When TaWAl$_6$ intermetallic (P4/mmm) is calculated with PET-MAD-S 1.6 (machine-learned potential) (remark: without LO-TO splitting), the highest optical phonon frequency at Γ is 381 cm⁻¹.
We ran GGA-PBE on hcp Ni (P63/mmc) and found that its magnetic moment is 0.64 μ_B/atom. As measured, Ni (fcc, Fm-3m) has a saturation moment per atom of 0.6 μB.